{"formula": "Rb2KYF6", "sg": "Fm-3m", "xc": "PBE", "net magnetization [μB/atom]": 0.0}
{"formula": "CsCu3Se2", "sg": "C2/m", "xc": "r2SCAN+rVV10", "net magnetization [μB/atom]": 0.0}